First-principles data

* Cs6 I4 S1(10-11) surface (R-3c, rhombohedral): r²SCAN+rVV10 surface energy 0.21 J/m²
* Ca2 Hg1 N1(0001) surface (P63/mmc, hexagonal): r2SCAN meta-GGA surface energy 0.56 J/m²
* Te3 Tl2 Zr1(10-1) surface (P21/m, monoclinic): r²SCAN+rVV10 surface energy 0.27 J/m²
* B2 Ni13 Pr3(0001) surface (P6/mmm, hexagonal): r2SCAN meta-GGA surface energy 1.82 J/m²
* LiNdGeO4 (Pbcn), (011) surface: r2SCAN meta-GGA surface energy 1.18 J/m²
* La1 O6 Sb1 Ti1(11-22) surface (P312, trigonal): r2SCAN meta-GGA surface energy 1.04 J/m²
* CsLa2CuSe4 (Cmcm), (131) surface: r²SCAN+rVV10 surface energy 0.58 J/m²
* Gd3 Lu1 O36 Ta12(010) surface (Cm, monoclinic): r2SCAN meta-GGA surface energy 1.21 J/m²
* Al20 Gd11 Lu1 O48(010) surface (F222, orthorhombic): r2SCAN meta-GGA (remark: may be polar) surface energy 2.11 J/m²
* Hf1 Ti3(10-10) surface (P63/mmc, hexagonal): r2SCAN meta-GGA surface energy 2.13 J/m²
* α-Fe6Ga5(10-1) surface: r2SCAN meta-GGA surface energy 1.65 J/m²
* Li1 O2 Sc1(0001) surface (R-3m, rhombohedral): r2SCAN meta-GGA surface energy 0.87 J/m²
* Al1 C2 Zr4(011) surface (Cmcm, orthorhombic): r2SCAN meta-GGA surface energy 2.05 J/m²
* BiCuOSe (P4/nmm), (201) surface: r2SCAN meta-GGA surface energy 0.49 J/m²
* Al6 O12 S1 Sr4(310) surface (I-43m, cubic): r2SCAN meta-GGA (remark: may be polar) surface energy 1.43 J/m²
* Gd2 La1 Ni9(01-12) surface (R-3m, rhombohedral): r2SCAN meta-GGA surface energy 1.70 J/m²
* FeCo3 (Pm-3m), (110) surface: r2SCAN meta-GGA surface energy 2.70 J/m²
* Ba15 O48 Pb1 Ti4 Zr12(01-12) surface (R3m, rhombohedral): r2SCAN meta-GGA surface energy 1.09 J/m²
* B1 Ta2(103) surface (I4/m, tetragonal): r2SCAN meta-GGA surface energy 3.39 J/m²
* L21 YbAu2In(111) surface: DFT (PBEsol) (remark: perhaps lowered by a distortion) surface energy 1.04 J/m²
* Au1 Ge1 Lu1(10-11) surface (P63mc, hexagonal): r2SCAN meta-GGA surface energy 1.34 J/m²
* Cr1 Si1 V6(110) surface (Pm-3, cubic): r2SCAN meta-GGA surface energy 2.91 J/m²
* SrAg9Ga2 (I41/amd), (321) surface: r2SCAN meta-GGA surface energy 0.87 J/m²
* ZrTa3N6 (P21/m), (10-1) surface: r2SCAN meta-GGA surface energy 1.49 J/m²
* Ca7 Cd1 Mg4 O12(11-20) surface (P3m1, trigonal): r2SCAN meta-GGA surface energy 1.16 J/m²
* Mg1 O1 Y3(111) surface (Pm-3m, cubic): r²SCAN+rVV10 surface energy 1.27 J/m²
* Mo1 W3(110) surface (Fm-3m, cubic): r2SCAN meta-GGA surface energy 3.41 J/m²
* Au1 Bi1 O2(11-20) surface (P63/mmc, hexagonal): r2SCAN meta-GGA surface energy 0.06 J/m²
* Ag16 B8 Ga7 Lu1 Se32(110) surface (I-4, tetragonal): r2SCAN meta-GGA surface energy 0.28 J/m²
* N4 Ta1 Y3(010) surface (Cmmm, orthorhombic): DFT (PBEsol) surface energy 1.31 J/m²
* Zr5Al3N (P63/mcm), (10-11) surface: r2SCAN meta-GGA surface energy 1.90 J/m²
* Co1 Fe2(101) surface (I4/mmm, tetragonal): r2SCAN meta-GGA surface energy 2.87 J/m²